DFT results

| Crystal | Symmetry | Case | Method | Volume [Å^3/atom] |
|---|---|---|---|---|
| CoPt3Ni3 | Imm2 | - | PET-OMat-S (machine-learned potential) | 13.1 |
| MgGeP2 | I-42d | at 3 GPa | DFT-r2SCAN | 21.2 |
| B20 RuGe | P213 | - | DFT-PBEsol | 14.1 |
| W6VTaS12Se4 | Imm2 | - | rVV10 | 19.4 |